Compound, Symmetry, System, Functional, Remark, Result
β-Ga₂O₃, "C2/m, monoclinic", "hydrogen–lithium complex (Hᵢ–Li_{Ga}), charge 0, spin 1/2, on the Ga site with 4 O at a mean 1.84 Å, about C1 symmetry, nucleus: O with 3 Ga at 1.85 to 2.00 Å, 2.5 Å from the atom with the most spin", HSE06, -, atomic p spin population ρ_p (PAW sphere) 0.120 electrons
a free-standing (010) film of 6 cation layers cut from antipolar orthorhombic (Pbca) Hf0.5Zr0.5O2, -, "indexed on a 10.0 × 5.2 × 5.1 Å cell, Hf and Zr in alternate planes, with 5 H2O taken up on each face per 51 Å² cell", r2SCAN+rVV10, not checked against measurements; the bare film is only metastable; some molecules are loosely bound and turn easily; sensitive to the arrangement of H, "change in ionization potential relative to the bare film (from the bulk VBM, averaged over both surfaces) -2.70 eV"